Calculated properties

According to BEEF-vdW + harmonic transition-state theory on rescaled rev-vdW-DF2 geometries and vibrations, inward diffusion of N at the Mo/Si-terminated tetragonal MoSi₂(110) surface (θ_N = 9.3 nm⁻² (5 atoms/cell), least-bound atom, IS: lowest subsurface minimum at depth ≤ 2.15 Å, FS: lowest minimum at depth 2.15–4.3 Å, rest of the adlayer still adsorbed) (remark: not checked against measurements; the layer reconstructs the surface, and other reconstructions may be lower; a whole plane shifted sideways, so it may depend on the slab's size) has a lg(k/s⁻¹) at 200 °C of -25.0, a lg(k/s⁻¹) at 300 °C of -18.4 and a lg(k/s⁻¹) at 400 °C of -13.7. At the rev-vdW-DF2 + harmonic transition-state theory level, migration of the O atom deeper into Ru at its (10-11) surface (θ_O = 4.5 nm⁻² (3 atoms/cell), least-bound atom, IS: lowest subsurface minimum at depth ≤ 2.15 Å, FS: lowest minimum at depth 2.15–4.3 Å, rest of the adlayer still adsorbed) (remark: not checked against measurements) shows a lg(k/s⁻¹) at 200 °C of -14.8, a lg(k/s⁻¹) at 300 °C of -9.9 and a lg(k/s⁻¹) at 400 °C of -6.5. At the r2SCAN+rVV10 + harmonic transition-state theory on rescaled rev-vdW-DF2 geometries and vibrations level, Cl diffusion into the Al-terminated θ-CuAl₂(001) surface (1.4 Cl/nm², most stable site at depth ≤ 2.15 Å → most stable site at 2.15–5 Å depth) (remark: not checked against measurements) shows a lg(k/s⁻¹) at 200 °C of 5.6, a lg(k/s⁻¹) at 300 °C of 6.8 and a lg(k/s⁻¹) at 400 °C of 7.7. At the transition-state theory on r2SCAN+rVV10 level, the reaction Sn-O + H2 → Sn-H + H-O of one molecule with one Sn-O bond in SnO₂ glass (for cleavage of one 2.05 Å bond selected for a low transition-state energy, where the attacked Sn has 5 O neighbors and the departing O has 3 Sn neighbors, with angles of 102° and 131° to the bond at that O) (remark: not checked against measurements; a learned potential made the glass; other bonds change too; the search is unsure in glasses with a metal; reducing the cations instead may be far more favourable; the H passes by way of another atom; the attacked bond doesn't fully break; no tunnelling or back reaction) shows an intrinsic rate constant at 400 °C with the molecule in place at the bond (log10 of the value in s⁻¹) of 11.9, a log₁₀ of the pseudo-first-order rate constant per bond in s⁻¹, in equilibrium with gas at 1 bar and 400 °C of 2.2, an intrinsic rate constant at 900 °C with the molecule in place at the bond (log10 of the value in s⁻¹) of 12.2 and a log₁₀ of the pseudo-first-order rate constant per bond in s⁻¹, in equilibrium with gas at 1 bar and 900 °C of 4.0. At the BEEF-vdW + harmonic transition-state theory on rescaled rev-vdW-DF2 geometries and vibrations level, outward migration of fluorine at Cu(111) (F coverage 5.9 atoms/nm² (3 per cell), most weakly bound atom moving from its most stable subsurface site (depth ≤ 2.15 Å) to its most stable surface site, the rest staying adsorbed) (remark: not checked against measurements; a host atom moved far off its site; metastable, as a structure with another adatom moved lies lower; a lower route may have been missed; rough, as the saddle is mainly a motion of other atoms; the saddle leads to a state with another adatom moved) shows a lg(k/s⁻¹) at 200 °C of 12.0, a lg(k/s⁻¹) at 300 °C of 12.1 and a lg(k/s⁻¹) at 400 °C of 12.2. At the rev-vdW-DF2 + harmonic transition-state theory level, H diffusion toward the bulk at the (100) face of Ni in its ferromagnetic state (1.8 × 10¹⁴ H atoms/cm², from the preferred adsorption site to the preferred site up to 2.15 Å below the surface, tunneling not included) (remark: this method missed its lab check) shows a lg(k/s⁻¹) at 200 °C of 1.1, a lg(k/s⁻¹) at 300 °C of 3.1 and a lg(k/s⁻¹) at 400 °C of 4.6. According to transition-state theory on r2SCAN+rVV10, the reaction Si-C + H2 → Si-H + H-C of one molecule with one Si-C bond in a-SiCN:H with 21 at.% H (modeled as Si46N32C26H28) (at a typical Si–C linkage of 1.9 Å, target Si bonded to 3 N and 1 C, leaving C to 1 H and 3 Si, with Si–C–X angles of 87°, 123° and 136°) (remark: not checked against measurements; the glass is a bond-switching model; other bonds change too; this glass's gap and easiest reactions may be those of defects; may be several orders of magnitude too high; no tunnelling or back reaction) has an intrinsic rate constant at 25 °C with the molecule in place at the bond (log10 of the value in s⁻¹) of -35.7 and a log₁₀ of the pseudo-first-order rate constant per bond in s⁻¹, in equilibrium with gas at 1 bar and 25 °C of -44.5. At the transition-state theory on r2SCAN+rVV10 level, the reaction Si-O + HCl → Si-Cl + H-O of one molecule with one Si-O bond in Hf₂Si₂O₅N₂ glass (one representative site, d(Si–O) = 1.67 Å, ∠Si–O–Si = 129°, attacked Si bound to 2 O + 2 N, leaving O to 2 Si) (remark: not checked against measurements; a learned potential made the glass; other bonds change too; may be several orders of magnitude too high; the search is unsure in glasses with a metal; the highest of 2 saddles; rough, as the saddle's unstable mode wasn't resolved; no tunnelling or back reaction) shows an intrinsic rate constant at 25 °C with the molecule in place at the bond (log10 of the value in s⁻¹) of 9.0 and a log₁₀ of the pseudo-first-order rate constant per bond in s⁻¹, in equilibrium with gas at 1 bar and 25 °C of -24.7. At the RPBE + harmonic transition-state theory on rescaled rev-vdW-DF2 geometries and vibrations level, diffusion of subsurface S toward the Si-terminated IrSi(011) surface (b < a < c, 1.3×10¹⁴ S atoms/cm², outward from the best site 2.15 to 4.3 Å down to the best site in the top 2.15 Å) (remark: not checked against measurements; a whole plane shifted sideways, so it may depend on the slab's size) shows a lg(k/s⁻¹) at 200 °C of -1.6, a lg(k/s⁻¹) at 300 °C of 1.0 and a lg(k/s⁻¹) at 400 °C of 2.9. According to transition-state theory on r2SCAN+rVV10, the reaction Ti-O + NH3 → Ti-NH2 + H-O of one molecule with one Ti-O bond in TiSi₂O₆ glass (single typical site: bond length 1.93 Å, Ti under attack with 5 O neighbors, departing O with 3 Ti neighbors and angles to the bond of 92° and 128°) (remark: not checked against measurements; a learned potential made the glass; other bonds change too; may be several orders of magnitude too high; the search is unsure in glasses with a metal; includes the molecule's move from another atom, where it may react more easily; no tunnelling or back reaction) has an intrinsic rate constant at 25 °C with the molecule in place at the bond (log10 of the value in s⁻¹) of -23.1. At the RPBE + harmonic transition-state theory on rescaled rev-vdW-DF2 geometries and vibrations level, migration of the H atom deeper into Mo at its (111) surface (weakest-bound H, 9.7/nm² coverage (5 per cell), rest still adsorbed on the surface, transfer from the most stable site 0–2.15 Å deep to the most stable site 2.15–4.3 Å deep, no tunneling correction) (remark: not checked against measurements) shows a lg(k/s⁻¹) at 200 °C of 11.5, a lg(k/s⁻¹) at 300 °C of 11.8 and a lg(k/s⁻¹) at 400 °C of 12.0. At the rev-vdW-DF2 + harmonic transition-state theory level, diffusion of subsurface H toward the Al-terminated NiAl(100) surface (0–2.15 Å → surface step for the most weakly bound of 10.6 H nm⁻² (7/cell), between the most stable sites of each, other adatoms on the surface, no tunneling) (remark: not checked against measurements) shows a lg(k/s⁻¹) at 200 °C of 12.2, a lg(k/s⁻¹) at 300 °C of 12.4 and a lg(k/s⁻¹) at 400 °C of 12.6. According to rev-vdW-DF2 + harmonic transition-state theory, outward N diffusion at the C49-TiSi₂(021) surface with Si termination (axes a < c < b, 1.2 N atoms/nm², from its most stable site up to 2.37 Å deep to that on the surface) (remark: not checked against measurements; the real surface would probably be partly covered by its own adatoms) has a lg(k/s⁻¹) at 200 °C of 3.6, a lg(k/s⁻¹) at 300 °C of 5.3 and a lg(k/s⁻¹) at 400 °C of 6.4. At the RPBE + harmonic transition-state theory on rescaled rev-vdW-DF2 geometries and vibrations level, N in-diffusion at Ir(211) (stepped surface) (9.6 N/nm² (7/cell), weakest-bound adatom, surface → subsurface (≤ 2.15 Å deep), most stable site of each, rest on the surface) (remark: not checked against measurements; metastable, as a structure with two adatoms bonded lies lower) shows a lg(k/s⁻¹) at 200 °C of -4.1, a lg(k/s⁻¹) at 300 °C of -1.1 and a lg(k/s⁻¹) at 400 °C of 1.0. According to BEEF-vdW + harmonic transition-state theory on rescaled rev-vdW-DF2 geometries and vibrations, outward diffusion of F at the Si-terminated PtSi(011) surface (axes b < a < c, the most weakly bound atom of an adsorbed layer of 5.1 F atoms/nm² (4 per cell), with the others left on the surface, from its most stable site up to 2.37 Å deep to that on the surface) (remark: not checked against measurements; the saddle leads to a state with a displaced host atom) has a lg(k/s⁻¹) at 200 °C of -0.1, a lg(k/s⁻¹) at 300 °C of 2.1 and a lg(k/s⁻¹) at 400 °C of 3.7. According to RPBE + harmonic transition-state theory on rescaled rev-vdW-DF2 geometries and vibrations, inward diffusion of N at the Al/Ir-terminated IrAl(110) surface (the most weakly bound atom of an adsorbed layer of 5.9 N atoms/nm² (3 per cell), with the others left on the surface, from its most stable site up to 2.15 Å deep to that 2.15 to 4.3 Å deep) (remark: not checked against measurements; the layer reconstructs the surface, and other reconstructions may be lower) has a lg(k/s⁻¹) at 200 °C of -10.1, a lg(k/s⁻¹) at 300 °C of -6.1 and a lg(k/s⁻¹) at 400 °C of -3.3. At the rev-vdW-DF2 + harmonic transition-state theory level, C migration toward the Si/Ti-terminated (210) face of TiSi from just beneath it (axes b < c < a, 1.0 C atoms/nm², from its most stable site up to 2.15 Å deep to that on the surface) (remark: not checked against measurements; a host atom moved far off its site) shows a lg(k/s⁻¹) at 200 °C of 2.3, a lg(k/s⁻¹) at 300 °C of 4.1 and a lg(k/s⁻¹) at 400 °C of 5.3. At the transition-state theory on r2SCAN+rVV10 level, the reaction Si-N + CH3OH → Si-OCH3 + H-N of one molecule with one Si-N bond in amorphous SiBCN with 8 at.% H (Si₂₈B₂₄N₅₄C₈H₁₀ model) (single typical site: bond length 1.75 Å, Si under attack with 4 N neighbors, departing N with 3 Si neighbors and angles to the bond of 99° and 125°) (remark: not checked against measurements; the glass is a bond-switching model; other bonds change too; this glass's gap and easiest reactions may be those of defects; may be several orders of magnitude too high; the attacked bond doesn't fully break; no tunnelling or back reaction) shows an intrinsic rate constant at 25 °C with the molecule in place at the bond (log10 of the value in s⁻¹) of -54.7 and a log₁₀ of the pseudo-first-order rate constant per bond in s⁻¹, in equilibrium with gas at 1 bar and 25 °C of -54.7. According to rev-vdW-DF2 + harmonic transition-state theory, migration of the O atom deeper into Pt at its (111) surface (θ_O = 14.8 nm⁻² (7 atoms/cell), least-bound atom, IS: lowest subsurface minimum at depth ≤ 2.15 Å, FS: lowest minimum at depth 2.15–4.3 Å, rest of the adlayer still adsorbed) (remark: not checked against measurements; a host atom moved far off its site; metastable, as a structure with a displaced host atom lies lower; the saddle leads to a state with a displaced host atom) has a lg(k/s⁻¹) at 200 °C of -5.3, a lg(k/s⁻¹) at 300 °C of -2.1 and a lg(k/s⁻¹) at 400 °C of 0.2. At the r2SCAN+rVV10 + harmonic transition-state theory on rescaled rev-vdW-DF2 geometries and vibrations level, N diffusion toward the bulk at the (0001) face of Co in its ferromagnetic state (θ_N = 10.5 nm⁻² (5 atoms/cell), least-bound atom, IS: lowest subsurface minimum at depth ≤ 2.15 Å, FS: lowest minimum at depth 2.15–4.3 Å, rest of the adlayer still adsorbed) (remark: not checked against measurements; metastable, as a structure with another adatom moved lies lower) shows a lg(k/s⁻¹) at 200 °C of -4.4, a lg(k/s⁻¹) at 300 °C of -1.4 and a lg(k/s⁻¹) at 400 °C of 0.8. According to transition-state theory on r2SCAN+rVV10, the reaction Zr-O + NH3 → Zr-NH2 + H-O of one molecule with one Zr-O bond in Zr₂Al₂O₇ glass (one site picked for a low TS, d(Zr–O) = 2.17 Å, CN(attacked Zr) = 7 O, CN(leaving O) = 1 Al + 2 Zr, angles to the bond at O = 99°, 138°) (remark: not checked against measurements; a learned potential made the glass; the search is unsure in glasses with a metal; rough, as the saddle's unstable mode wasn't resolved; the attacked bond doesn't fully break; no tunnelling or back reaction) has an intrinsic rate constant at 400 °C with the molecule in place at the bond (log10 of the value in s⁻¹) of 4.4, a log₁₀ of the pseudo-first-order rate constant per bond in s⁻¹, in equilibrium with gas at 1 bar and 400 °C of -3.3, an intrinsic rate constant at 900 °C with the molecule in place at the bond (log10 of the value in s⁻¹) of 8.1 and a log₁₀ of the pseudo-first-order rate constant per bond in s⁻¹, in equilibrium with gas at 1 bar and 900 °C of 0.2. At the BEEF-vdW + harmonic transition-state theory on rescaled rev-vdW-DF2 geometries and vibrations level, outward diffusion of F at the Rh(110) surface (1.6 F atoms/nm², from its most stable site 2.15 to 4.3 Å deep to that up to 2.15 Å deep) (remark: not checked against measurements) shows a lg(k/s⁻¹) at 200 °C of 12.8, a lg(k/s⁻¹) at 300 °C of 12.9 and a lg(k/s⁻¹) at 400 °C of 12.9. According to transition-state theory on r2SCAN+rVV10, the reaction Al-O + NH3 → Al-NH2 + H-O of one molecule with one Al-O bond in Al₃O₃N glass (cleavage of one typical 1.86 Å bond between the attacked Al (bonded to 5 O, 1 N) and O (bonded to 3 Al, at 129° and 140° to the cleaved bond)) (remark: not checked against measurements; a learned potential made the glass; other bonds change too; the search is unsure in glasses with a metal; rough, as the saddle's unstable mode wasn't resolved; no tunnelling or back reaction) has an intrinsic rate constant at 400 °C with the molecule in place at the bond (log10 of the value in s⁻¹) of 3.4 and an intrinsic rate constant at 900 °C with the molecule in place at the bond (log10 of the value in s⁻¹) of 7.3. According to transition-state theory on r2SCAN+rVV10, the reaction Si-C + HBr → Si-Br + H-C of one molecule with one Si-C bond in hydrogen-free a-SiOC containing 9 at.% carbon (Si₄₂C₁₀O₆₄ cell) (single typical site, bond length 1.85 Å, target Si coordination: 3 O and 1 C, leaving C coordination: 4 Si, angles to the bond at C: 106°, 114°, 122°) (remark: not checked against measurements; the glass is a bond-switching model; may be several orders of magnitude too high; the highest of 3 saddles; rough, as the saddle's unstable mode wasn't resolved; a higher saddle may lie on the way; the search may have missed a lower form; no tunnelling or back reaction) has an intrinsic rate constant at 25 °C with the molecule in place at the bond (log10 of the value in s⁻¹) of -40.2 and a log₁₀ of the pseudo-first-order rate constant per bond in s⁻¹, in equilibrium with gas at 1 bar and 25 °C of -40.4. At the transition-state theory on r2SCAN+rVV10 level, the reaction Si-O + H2S → Si-SH + H-O of one molecule with one Si-O bond in porous organosilicate glass (SiCOH) with two methyl groups to three Si (modelled as Si27C18O45H54) (at one 1.63 Å bond picked for a low product, with the attacked Si bonded to 3 O and 1 C, and the leaving O to 2 Si at an angle of 151° to the bond) (remark: not checked against measurements; the glass is a bond-switching model; may be several orders of magnitude too high; rough, as the saddle's unstable mode wasn't resolved; no tunnelling or back reaction) shows an intrinsic rate constant at 25 °C with the molecule in place at the bond (log10 of the value in s⁻¹) of -21.6 and a log₁₀ of the pseudo-first-order rate constant per bond in s⁻¹, in equilibrium with gas at 1 bar and 25 °C of -22.3. According to r2SCAN+rVV10 + harmonic transition-state theory on rescaled rev-vdW-DF2 geometries and vibrations, inward diffusion of C at the Si-terminated MnP-type RhSi(011) surface (axes b < a < c, 1.3 C atoms/nm², from its most stable site on the surface to that up to 2.15 Å deep) (remark: not checked against measurements; a lower route may have been missed) has a lg(k/s⁻¹) at 200 °C of -6.3, a lg(k/s⁻¹) at 300 °C of -2.9 and a lg(k/s⁻¹) at 400 °C of -0.5. According to RPBE + harmonic transition-state theory on rescaled rev-vdW-DF2 geometries and vibrations, Cl migration toward the interior of Ti₅Si₃ at its Si/Ti-terminated (0001) facet (2.1 chlorine atoms nm⁻², surface to subsurface (depth ≤ 2.15 Å), most stable site in each region) (remark: not checked against measurements) has a lg(k/s⁻¹) at 200 °C of -30.4, a lg(k/s⁻¹) at 300 °C of -22.9 and a lg(k/s⁻¹) at 400 °C of -17.7. According to transition-state theory on r2SCAN+rVV10, the reaction Si-O + H2S → Si-SH + H-O of one molecule with one Si-O bond in OSG network (SiCOH) of composition Si₂₂C₂₂O₃₃H₆₆ with as many CH3 groups as silicon atoms (one representative site, d(Si–O) = 1.63 Å, ∠Si–O–Si = 133°, attacked Si bound to 3 O + 1 C, leaving O to 2 Si) (remark: not checked against measurements; the glass is a bond-switching model; may be several orders of magnitude too high; rough, as the saddle's unstable mode wasn't resolved; no tunnelling or back reaction) has an intrinsic rate constant at 25 °C with the molecule in place at the bond (log10 of the value in s⁻¹) of -17.9 and a log₁₀ of the pseudo-first-order rate constant per bond in s⁻¹, in equilibrium with gas at 1 bar and 25 °C of -26.2. At the BEEF-vdW + harmonic transition-state theory on rescaled rev-vdW-DF2 geometries and vibrations level, inward diffusion of P at the Al/Sc-terminated Al3Sc(111) surface (1.1 P atoms/nm², from its most stable site on the surface to that up to 2.15 Å deep) (remark: not checked against measurements; the saddle leads to a state with a displaced host atom) shows a lg(k/s⁻¹) at 200 °C of -6.4, a lg(k/s⁻¹) at 300 °C of -3.0 and a lg(k/s⁻¹) at 400 °C of -0.7. At the transition-state theory on r2SCAN+rVV10 level, the reaction Si-O + H2S → Si-SH + H-O of one molecule with one Si-O bond in organosilicate glass (SiCOH) with 25% of the bridging O atoms replaced by CH₂ (Si₃₂C₁₆O₄₈H₃₂ supercell) (a single 1.63 Å bond, picked for its low TS energy, between the attacked Si (bound to 3 O, 1 C) and the leaving O (bound to 2 Si, bond angle 138°)) (remark: not checked against measurements; the glass is a bond-switching model; may be several orders of magnitude too high; rough, as the saddle's unstable mode wasn't resolved; no tunnelling or back reaction) shows an intrinsic rate constant at 25 °C with the molecule in place at the bond (log10 of the value in s⁻¹) of -22.8 and a log₁₀ of the pseudo-first-order rate constant per bond in s⁻¹, in equilibrium with gas at 1 bar and 25 °C of -23.1. According to transition-state theory on r2SCAN+rVV10, the reaction W-O + H2 → W-H + H-O of one molecule with one W-O bond in WO₃ glass (attack on W bonded to 5 O, cleaving one typical 2.02 Å bond to O that bridges 2 W at 170°) (remark: not checked against measurements; a learned potential made the glass; its cells are open ones, with large voids; the search is unsure in glasses with a metal; reducing the cations instead may be far more favourable; rough, as the saddle's unstable mode wasn't resolved; the attacked bond doesn't fully break; no tunnelling or back reaction) has an intrinsic rate constant at 400 °C with the molecule in place at the bond (log10 of the value in s⁻¹) of -5.2, a log₁₀ of the pseudo-first-order rate constant per bond in s⁻¹, in equilibrium with gas at 1 bar and 400 °C of -7.6, an intrinsic rate constant at 900 °C with the molecule in place at the bond (log10 of the value in s⁻¹) of 0.8 and a log₁₀ of the pseudo-first-order rate constant per bond in s⁻¹, in equilibrium with gas at 1 bar and 900 °C of -1.6. According to RPBE + harmonic transition-state theory on rescaled rev-vdW-DF2 geometries and vibrations, inward diffusion of O at the Pd(111) surface (the most weakly bound atom of an adsorbed layer of 5.0 O atoms/nm² (3 per cell), with the others left on the surface, from its most stable site up to 2.15 Å deep to that 2.15 to 4.3 Å deep) (remark: not checked against measurements) has a lg(k/s⁻¹) at 200 °C of -3.6, a lg(k/s⁻¹) at 300 °C of -0.7 and a lg(k/s⁻¹) at 400 °C of 1.3.